DFT results

kagome CoSn by DFT (r2SCAN) => formation enthalpy 0.06 eV/atom; vs expt.: formation enthalpy -7 kcal/mol (298 K)
V2O3(SO4)2 [C2], no spin by r2SCAN+rVV10 => formation enthalpy -1.85 eV/atom
TaRh4In3 [Pmmn, #59] by DFT (PBEsol) => formation enthalpy -0.46 eV/atom
CsSc4Zr3N8 [P-6m2, #187] by r2SCAN+rVV10 => formation enthalpy -1.93 eV/atom
Ga4BiAs3 [P-43m, #215] by r2SCAN+rVV10 => formation enthalpy -0.27 eV/atom
SrMo3S4 [P-1, #2] by r2SCAN+rVV10 => formation enthalpy -1.15 eV/atom
CuCr2As2S4 [P3m1, #156] by DFT (r2SCAN) => formation enthalpy -0.62 eV/atom
FeGe16Si6O44(PO4) [P1, #1] by DFT (r2SCAN) => formation enthalpy -2.08 eV/atom
KCuIn2S4 [I-42m] by r2SCAN+rVV10 => formation enthalpy -0.75 eV/atom
Cu2WTe4 [I-42m] by rev-vdW-DF2 => formation enthalpy 0.00 eV/atom
Ta3Co2Au3 [P2/m] by DFT (r2SCAN) => formation enthalpy -0.03 eV/atom
Sc2GaO [P63/mmc, #194] by DFT (r2SCAN) => formation enthalpy -1.86 eV/atom